First-principles data

- C substituting for Si near the SiO2/4H-SiC interfaces on the (0001) and (000-1) faces, model 3, 3.2 Å into 4H-SiC from interface 1 (Si face, (0001), 4H-SiC/SiO2), site bonded to 4 C: hybrid DFT (HSE06) (remark: one site in one model; this method missed its lab check) transition level above valence band of amorphous SiO2 (0/-1) 5.43 eV, transition level below conduction band of amorphous SiO2 (0/-1) 2.05 eV